Computed values

With DFT-r2SCAN, we obtain for orthorhombic CaAu₆Zn₆ [Immm] an avg. Bader vol. (Ca) of 12.7 Å3, an avg. Bader vol. (Au) of 21.8 Å3 and an avg. Bader vol. (Zn) of 12.2 Å3.
Calculations on orthorhombic SrNi₂Ir [Pmmn] with DFT-r2SCAN yield an avg. Bader vol. (Sr) of 20.1 Å3, an avg. Bader vol. (Ni) of 15.7 Å3 and an avg. Bader vol. (Ir) of 26.4 Å3.
Calculations on Y2NiCu3 [Pmm2] with DFT-r2SCAN yield an avg. Bader vol. (Y) of 15.6 Å3, an avg. Bader vol. (Ni) of 19.1 Å3 and an avg. Bader vol. (Cu) of 19.0 Å3.
Calculations on hexagonal Hf₂Zr₆Fe [P6̄2m] with DFT-r2SCAN yield an avg. Bader vol. (Hf) of 29.1 Å3, an avg. Bader vol. (Zr) of 19.3 Å3 and an avg. Bader vol. (Fe) of 22.3 Å3.
With r2SCAN+rVV10, we obtain for KNaSrBr4 [Imma] an avg. Bader vol. (K) of 21.8 Å3, an avg. Bader vol. (Na) of 10.4 Å3, an avg. Bader vol. (Sr) of 19.8 Å3 and an avg. Bader vol. (Br) of 46.1 Å3.
Calculations on Ni6In2AlSn3 [Pmm2] with DFT-r2SCAN yield an avg. Bader vol. (Ni) of 13.8 Å3, an avg. Bader vol. (In) of 19.1 Å3, an avg. Bader vol. (Al) of 10.2 Å3 and an avg. Bader vol. (Sn) of 21.9 Å3.
Calculations on monoclinic La₃Pt₄Al₇ [C2/m] with DFT-r2SCAN yield an avg. Bader vol. (La) of 20.7 Å3, an avg. Bader vol. (Pt) of 33.2 Å3 and an avg. Bader vol. (Al) of 11.5 Å3.
With DFT-r2SCAN, we obtain for rhombohedral La₃Ni₇Pd₂ [R3̄m] an avg. Bader vol. (La) of 19.6 Å3, an avg. Bader vol. (Ni) of 14.0 Å3 and an avg. Bader vol. (Pd) of 17.1 Å3.
With r2SCAN+rVV10, we obtain for orthorhombic silicon arsenide (SiAs) [Cmc2₁] an avg. Bader vol. (Si) of 15.1 Å3 and an avg. Bader vol. (As) of 30.9 Å3.
With r2SCAN+U, we obtain for NaLiNi(PO4)F [P21/c] an avg. Bader vol. (Na) of 8.4 Å3, an avg. Bader vol. (Li) of 3.1 Å3, an avg. Bader vol. (Ni) of 8.8 Å3, an avg. Bader vol. (P) of 2.8 Å3, an avg. Bader vol. (O) of 14.9 Å3 and an avg. Bader vol. (F) of 12.2 Å3.
With r2SCAN+rVV10, we obtain for orthorhombic Cs₄Ag₂SbP [Amm2] an avg. Bader vol. (Cs) of 38.8 Å3, an avg. Bader vol. (Ag) of 30.5 Å3, an avg. Bader vol. (Sb) of 47.0 Å3 and an avg. Bader vol. (P) of 36.4 Å3.
With r2SCAN+rVV10, we obtain for C10H21NO7 [P21] an avg. Bader vol. (C) of 6.9 Å3, an avg. Bader vol. (H) of 5.1 Å3, an avg. Bader vol. (O) of 15.7 Å3 and an avg. Bader vol. (N) of 13.2 Å3.
With DFT-r2SCAN, we obtain for trigonal Ba₃ScTa₂O₉ [P3̄m1] an avg. Bader vol. (Ba) of 21.5 Å3, an avg. Bader vol. (Sc) of 8.5 Å3, an avg. Bader vol. (Ta) of 9.4 Å3 and an avg. Bader vol. (O) of 13.0 Å3.
Calculations on hexagonal BaIn₂Sn₃ [P6/mmm] with DFT-r2SCAN yield an avg. Bader vol. (Ba) of 31.8 Å3, an avg. Bader vol. (In) of 28.5 Å3 and an avg. Bader vol. (Sn) of 33.3 Å3.
Calculations on hexagonal GdPdHg [P6̄2m] with DFT-r2SCAN yield an avg. Bader vol. (Gd) of 18.0 Å3, an avg. Bader vol. (Pd) of 22.6 Å3 and an avg. Bader vol. (Hg) of 25.0 Å3.
With r2SCAN+rVV10, we obtain for ZnPt3O8 [R-3m] an avg. Bader vol. (Zn) of 8.9 Å3, an avg. Bader vol. (Pt) of 12.5 Å3 and an avg. Bader vol. (O) of 11.6 Å3.
With r2SCAN+rVV10, we obtain for orthorhombic Cs₂TlGeCl₅ [Cmc2₁] an avg. Bader vol. (Cs) of 36.9 Å3, an avg. Bader vol. (Tl) of 33.3 Å3, an avg. Bader vol. (Ge) of 19.8 Å3 and an avg. Bader vol. (Cl) of 32.9 Å3.
Calculations on monoclinic NaTl₂SbCl₆ [P2₁/c] with r2SCAN+rVV10 yield an avg. Bader vol. (Na) of 8.9 Å3, an avg. Bader vol. (Tl) of 31.2 Å3, an avg. Bader vol. (Sb) of 18.1 Å3 and an avg. Bader vol. (Cl) of 31.9 Å3.
Calculations on hexagonal Sc₆PtBi₂ [P6̄2m] with DFT-r2SCAN yield an avg. Bader vol. (Sc) of 14.2 Å3, an avg. Bader vol. (Pt) of 41.2 Å3 and an avg. Bader vol. (Bi) of 42.5 Å3.
With DFT-r2SCAN, we obtain for Cs2B6H6 [Fm-3m] an avg. Bader vol. (Cs) of 39.2 Å3, an avg. Bader vol. (B) of 8.5 Å3 and an avg. Bader vol. (H) of 13.8 Å3.
With r2SCAN+rVV10, we obtain for C14H17N3O2 [P-1] an avg. Bader vol. (C) of 9.8 Å3, an avg. Bader vol. (H) of 5.9 Å3, an avg. Bader vol. (O) of 15.5 Å3 and an avg. Bader vol. (N) of 16.2 Å3.
With r2SCAN+U, we obtain for SrNpO3 [Imma] an avg. Bader vol. (Sr) of 17.8 Å3, an avg. Bader vol. (Np) of 16.4 Å3 and an avg. Bader vol. (O) of 15.4 Å3.
With DFT-r2SCAN, we obtain for cubic Ti₄ON₃ [Pm3̄m] an avg. Bader vol. (Ti) of 7.9 Å3, an avg. Bader vol. (O) of 10.0 Å3 and an avg. Bader vol. (N) of 11.5 Å3.
Calculations on hexagonal KGe₃SbO₉ [P6̄c2] with DFT-r2SCAN yield an avg. Bader vol. (K) of 21.5 Å3, an avg. Bader vol. (Ge) of 7.9 Å3, an avg. Bader vol. (Sb) of 8.6 Å3 and an avg. Bader vol. (O) of 16.7 Å3.
With DFT-r2SCAN, we obtain for tetragonal Nb₅MnRu₁₀B₄ [P4/m] an avg. Bader vol. (Nb) of 12.7 Å3, an avg. Bader vol. (Mn) of 10.4 Å3, an avg. Bader vol. (Ru) of 15.8 Å3 and an avg. Bader vol. (B) of 7.2 Å3.
With DFT-r2SCAN, we obtain for orthorhombic Ti₂Ge [Pnma] an avg. Bader vol. (Ti) of 12.5 Å3 and an avg. Bader vol. (Ge) of 22.6 Å3.
Calculations on rhombohedral Ba₃Pd₈Bi [R3m] with DFT-r2SCAN yield an avg. Bader vol. (Ba) of 23.0 Å3, an avg. Bader vol. (Pd) of 20.1 Å3 and an avg. Bader vol. (Bi) of 25.6 Å3.
Calculations on orthorhombic Y₂ScPtAu₂In₃ [Amm2] with DFT-r2SCAN yield an avg. Bader vol. (Y) of 15.6 Å3, an avg. Bader vol. (Sc) of 12.2 Å3, an avg. Bader vol. (Pt) of 25.6 Å3, an avg. Bader vol. (Au) of 29.9 Å3 and an avg. Bader vol. (In) of 22.0 Å3.
Calculations on triclinic C₁₇H₁₄N₂O₄ [P1̄] with r2SCAN+rVV10 yield an avg. Bader vol. (C) of 9.8 Å3, an avg. Bader vol. (H) of 5.3 Å3, an avg. Bader vol. (O) of 17.1 Å3 and an avg. Bader vol. (N) of 11.6 Å3.
With DFT-r2SCAN, we obtain for trigonal Cs₂TcF₆ [P3̄m1] an avg. Bader vol. (Cs) of 33.2 Å3, an avg. Bader vol. (Tc) of 10.4 Å3 and an avg. Bader vol. (F) of 15.4 Å3.
With DFT-r2SCAN, we obtain for triclinic K₂PbP₂O₇ [P1̄] an avg. Bader vol. (K) of 18.9 Å3, an avg. Bader vol. (Pb) of 22.4 Å3, an avg. Bader vol. (P) of 2.9 Å3 and an avg. Bader vol. (O) of 16.2 Å3.
With DFT-r2SCAN, we obtain for tetragonal Sr₂Ag₃Zn₄Ga [P4̄m2] an avg. Bader vol. (Sr) of 19.8 Å3, an avg. Bader vol. (Ag) of 25.2 Å3, an avg. Bader vol. (Zn) of 19.2 Å3 and an avg. Bader vol. (Ga) of 22.1 Å3.